Crystal & System & Functional & Largest Rh-C bond length inside the adsorbate [angstrom] & Largest C-O bond length inside the adsorbate [angstrom] & Rh–O bond length in the adsorbate [angstrom] & Longest intra-adsorbate C-C bond length [angstrom] & Largest C-F bond length inside the adsorbate [angstrom] \\
\hline
Rh(hfac)(CO)2 adsorbed on Rh(211) precovered with 4.5 Si per nm² & 1.78 nm² cell, hfac: hexafluoroacetylacetonate & rev-vdW-DF2 & 1.94 & 1.44 & 2.27 & 1.54 & 1.36 \\